Formula & Symmetry & Case & measured & Theory & Remark & Result \\
\hline
Nb$_2$TaCN$_2$ & Immm & (010) facet, 8.8-Å-thick slab & - & r2SCAN & - & density of states within about 0.2 eV of the Fermi level 0.433 states/eV per atom \\
WNb$_2$TaO$_8$ & Cmm2 & substitutional Sb on the Nb site (Sb$_\text{Nb}$) (site 2 of 2), 12.5% Sb doping & - & PBE & - & density of states within about 0.4 eV of the Fermi level 0.358 states/eV per atom \\
Nb$_2$VTaO$_{10}$ & Cm & - & - & LDA+U & doubtful: it includes the strain energy of another functional's geometry & energy of mixing from TaNbO5 and VNbO5 in the C2/m structure 12.81 meV/atom \\
Cd2Zn2S3Se & Pm & neutral Se interstitial, 32-atom cell, from the pure elements & - & AM05 & doubtful: it includes the strain energy of another functional's geometry & defect formation energy 1.48 eV \\
ordered Mg$_{0.4}$Cd$_{0.2}$Zn$_{0.4}$O & R3m & substitutional Mn on the Zn site (Mn$_\text{Zn}$) (site 1 of 2), 25% Mn doping & - & PBEsol+U & - & net spin moment of the cell 4.938 μB; largest spin moment on one atom 4.623 μB \\
ScInO3 & R3c & - & - & B3LYP & - & calculated band gap 4.52 eV \\
MgSiN$_2$ & P3m1 & neutral Mg vacancy (V$_\text{Mg}$), 36-atom simulation cell & - & PBEsol & - & mean outward shift of the defect site's first shell of neighbours -0.048 Å; largest shift of a host atom 0.144 Å \\
Mg2HfTiO6 & P4/mmm & - & - & LAK & doubtful & hole mass (harmonic mean over directions) 1.545 m_e \\
BiSrO$_2$I & Cmcm & (100) facet, 8.8-Å-thick slab & - & r2SCAN & - & ionization energy 5.75 eV \\
Al$_2$Mg$_3$N$_4$ & C2/c & - & - & PBE & - & lattice constant a 9.996 Å; lattice constant b 7.261 Å; lattice constant c 5.482 Å; β of the conventional cell 90.32 ° \\
Al$_6$As$_4$SbP & Cm & - & - & PBE+D3(BJ) & doubtful: it includes the strain energy of another functional's geometry & energy of formation -0.36 eV/atom \\
Mg3SSeTe & Imm2 & (100) surface, 6.4 Å thick & - & PBEsol & - & mean distance to the nearest neighbour 2.509 Å; distance between the film's outermost nuclei 4.954 Å; shortest distance between two atoms 2.407 Å \\
WTi$_2$Se$_3$Te$_3$ & - & 2D sheet & - & PBE & - & density of states within about 0.4 eV of the Fermi level 0.706 states/eV per atom \\
ordered InAl$_{0.5}$Ga$_{0.5}$O$_3$ & R3 & - & - & GW (G₀W₀@PBE) & - & calculated band gap 3.74 eV \\
Mg16ScAl12 & I-43m & - & - & PET-OMAD-S (machine-learned potential) & - & energy of formation -0.05 eV/atom \\
TaScO$_4$ & C2/c & neutral Sc vacancy (V$_\text{Sc}$), vs. pure elements, 24 atoms/cell & - & SevenNet-0+D3(BJ) (machine-learned potential) & - & defect formation energy 13.98 eV \\
ordered CdS$_{0.5}$Se$_{0.5}$ & P4/mmm & (110) facet, 8.3-Å-thick slab & - & PBEsol & - & surface energy 0.35 J/m2 \\
SnTiSe$_4$ & Imma & (110) facet, 10.4-Å-thick slab & - & PBEsol & - & mean distance to the nearest neighbour 2.511 Å; distance between the film's outermost nuclei 8.653 Å; shortest distance between two atoms 2.398 Å \\
FePd & R-3m & (11-20) surface, 5.4 Å film & - & PBEsol & - & surface energy 2.02 J/m2 \\
Al$_2$Y$_3$ & P4$_2$/mnm & (100) facet, 12.4-Å-thick slab & - & PBE & - & work function 3.25 eV \\
Pb$_7$Ba$_3$Ge$_2$ & C2/m & - & - & PET-OMAD-S (machine-learned potential) & - & elastic Debye temperature 129.0 K \\
InAl2NP2 & P3m1 & (11-20) surface, 7.5 Å film & - & PBE & - & surface energy 0.21 J/m2 \\
Si$_7$C & P$\bar{4}$3m & - & - & LDA & - & volume 16.7 Å³/atom \\
AlIn2GaP4 & Pm & - & - & SCAN & - & energy of mixing from In3GaP4 and Al3GaP4 in the Pm structure -1.910 meV/atom \\
rocksalt CdSe & - & (110) facet, 4.0-Å-thick slab & CdSe (wurtzite, P63mc): electron affinity 4.95 eV (300 K) & PBEsol & - & electron affinity 4.31 eV \\
Li$_2$TeO$_3$ & C2/c & 2D sheet, 2 ML & - & PBE+D3 & - & calculated band gap 3.33 eV \\
GaAgTe$_2$ & I$\bar{4}$2d & (110) facet, 8.9-Å-thick slab & - & PBEsol & - & surface energy 0.31 J/m2 \\
Fe2SeTe & Pmmn & - & - & LDA & - & density of states within about 0.2 eV of the Fermi level 0.995 states/eV per atom; spin polarisation near the Fermi level -11.85 %; largest spin moment on one atom 1.367 μB \\
CrGeTe$_2$ & Pnnm & - & - & LDA & - & volume 24.1 Å³/atom \\
SnZnCu$_2$Se$_4$ & I$\bar{4}$2m & substitutional Hg on the Cu site (Hg$_\text{Cu}$), 1/8 substitution & - & vdW-DF-cx & doubtful: it includes the strain energy of another functional's geometry & substitution energy 0.17 eV \\
ordered In$_{0.75}$Ga$_{0.25}$P$_{0.25}$As$_{0.75}$ & Pmm2 & neutral Ga-on-In antisite (Ga$_\text{In}$) (next to 3 As and 1 P), vs. pure elements, 32 atoms/cell & - & PBEsol & - & defect formation energy -0.21 eV \\
MgCdZnO3 & P3m1 & neutral Mg vacancy, 24-atom cell, from the pure elements & - & AM05 & doubtful: it includes the strain energy of another functional's geometry & defect formation energy 8.22 eV \\